DFT results

| formula | symmetry | functional | result | lab value |
|---|---|---|---|---|
| alpha-LaC2 | - | SevenNet-0 (machine-learned potential) | formation enthalpy -0.26 eV/atom | formation enthalpy = -17 kcal/mol (298 K) |
| hexagonal ScIn2GaO6 | P-6m2 | GGA-PBE | incompressibility 158 GPa | - |